Computed values

| Formula | Space group | Case | Theory | Remark | Formation energy [eV] |
|---|---|---|---|---|---|
| CoTi2S4 | C2/m | V_Ti×, Ti-rich | r²SCAN | ends as Co on Ti's site, 4.5 Å from a vacancy of Co | 3.48 |